Computed values

ordered TiPdNiIn₀.₅Al₀.₅ (P4̄m2, No. 115), neutral Ni(In) defect, relative to the pure elements, supercell of 32 atoms | DFT (PBEsol) | formation energy E_f: 0.7 eV
ordered In₀.₂Ga₀.₂Al₀.₆As (Cm, No. 8), neutral Vac(As) defect (site 4 of 5), relative to the pure elements, supercell of 30 atoms | r2SCAN+rVV10 (remark: doubtful: it includes the strain energy of another functional's geometry) | formation energy E_f: 4.0 eV
Pt₁₂Pd₃Ga (P4/mmm, No. 123), neutral Vac(Pd) defect (site 1 of 2), relative to the pure elements, supercell of 32 atoms | PET-MAD-S 1.6 (machine-learned potential) | formation energy E_f: 0.8 eV
MnGaAl (P4₂/mmc, No. 131), neutral Mn(Ga) defect, relative to the pure elements, supercell of 24 atoms | DFT (r2SCAN) | formation energy E_f: 1.2 eV
MnFe₂Co₈Ni (Cmm2, No. 35), neutral Vac(Co) defect (next to 8 Co, 2 Fe and 2 Mn), relative to the pure elements, supercell of 36 atoms | MACE-MPA-0 (machine-learned potential) | formation energy E_f: 1.7 eV
Ti₈PdSi₂Sb₄ (C2, No. 5), neutral Oᵢ defect, relative to the pure elements, supercell of 30 atoms | r2SCAN+D3(BJ)-ATM | formation energy E_f: -2.8 eV
Ca₂Ir₄Ga₃Sn (P4̄m2, No. 115), neutral Vac(Ga) defect (5-fold site), relative to the pure elements, supercell of 30 atoms | DFT (PBEsol) | formation energy E_f: 2.9 eV
Se (P2₁2₁2₁, No. 19), neutral Liᵢ defect, relative to the pure elements, supercell of 32 atoms | r2SCAN+D3(BJ) | formation energy E_f: -1.3 eV